ordered PbSe₀.₅Te₀.₅ [P1] | r2SCAN meta-GGA | lattice constant a: 4.495 Å | b-axis lattice constant: 7.786 Å | cell length c: 11.89 Å
ordered Sn₀.₂₅Ge₀.₇₅ [R3m] | DFT (PBE) | lattice constant a: 4.237 Å | cell length c: 20.80 Å | D_calc: 5.184 g/cc | average nearest-neighbor distance ⟨d_NN⟩: 2.548 Å | closest contact distance among atoms other than hydrogen: 2.495 Å
CdHgSSe [R3m], As_Se center, 25% As doping | DFT (PBE) | lattice constant a: 4.290 Å | cell length c: 21.30 Å | average distance from the dopant site to its 4 nearest neighbors: 2.614 Å | relative change in volume per atom: -0.384 %
Be [Cmcm] | DFT (PBE) | lattice constant a: 2.259 Å | b-axis lattice constant: 3.925 Å | cell length c: 3.571 Å | D_calc: 1.891 g/cc | average nearest-neighbor distance ⟨d_NN⟩: 2.211 Å | average distance from Be to its 12 nearest neighbors: 2.237 Å [expt.: Be (α, P63/mmc): density = 1.85 g/cm³]